formula, space group, method, magnetic moment per atom [μB/atom]
TlTe2, "I4/mmm, No. 139", r2SCAN+rVV10, 0.00
YOBr3, "Cmc2_1, No. 36", r2SCAN+rVV10, 0.00
Al6Re, "Cmcm, No. 63", r2SCAN+rVV10, 0.00
KPaO3, Pnma, r2SCAN+rVV10, 0.00
Y(OH)2Br, P21/m, optB86b-vdW, 0.00
TaBaN2, "P4/nmm, No. 129", r2SCAN+rVV10, 0.00
SnIn7Ca, "P3m1, No. 156", r²SCAN, 0.00
LaRh2Si2, I4/mmm, r²SCAN, 0.00